DFT results

Task: estimate the r²SCAN+rVV10 with HSE06 band edges result for Fd-3m PrMg₂(100) on C2/m AlNbO₄(001) (remark: this method failed a lab check: a barrier's change between two metals on one substrate; 4f levels left out).
Answer: Schottky barrier height for electrons 0.308 eV and Schottky barrier height for holes 4.81 eV

Task: estimate the r²SCAN+rVV10 result for a film of I4/mmm In(110) on Pnma ZrGe(001).
Answer: work of interfacial separation 1.57 J m-2, shortest interatomic distance across the interface 2.80 angstrom and contact potential Vc 0.218 eV

Task: estimate the r²SCAN+rVV10 result for a film of P4₃2₁2 SiO₂(100) on R-3m Sb₂Te₃(0001).
Answer: work of interfacial separation 0.818 J m-2, shortest interatomic distance across the interface 2.20 angstrom and interfacial dipole shift 1.41 eV

Q: What does HSE06 + SOC give for the GaAs/Ga₀.₀₆₂₅Al₀.₉₃₇₅As heterojunction, strained to GaAs (110)?
A: The band offset CBM(Al₀.₉₃₇₅Ga₀.₀₆₂₅As) − CBM(GaAs) is 0.117 eV, the band offset VBM(GaAs) − VBM(Al₀.₉₃₇₅Ga₀.₀₆₂₅As) is 0.543 eV, the calculated band gap of GaAs is 1.30 eV and the calculated band gap of Ga0.0625Al0.9375As is 1.96 eV.

Task: estimate the r²SCAN+rVV10 result for a film of P-3m1 MgCl₂(0001) on P-3m1 Mg₃Nb₆O₁₁(0001), lattice match 2.
Answer: work of interfacial separation 0.339 J m-2, shortest interatomic distance across the interface 2.48 angstrom and interfacial dipole shift -1.33 eV

Task: estimate the r²SCAN+rVV10 result for a film of I4/mmm Bi₂O₂Se(112) on R-3m YOF(0001), lattice match 2.
Answer: work of interfacial separation 0.392 J m-2, shortest interatomic distance across the interface 2.53 angstrom and interfacial dipole shift 0.0816 eV

Task: estimate the r²SCAN+rVV10 result for R-3m PtCoO2(01-12) on Fm-3m ZrO2(111).
Answer: shortest interatomic distance across the interface 1.87 angstrom and interfacial dipole shift 0.149 eV

Q: What does DFT (r2SCAN) give for YRh₆Si₄ (P-6m2)?
A: The mean atomic volume is 14 Å³ per atom.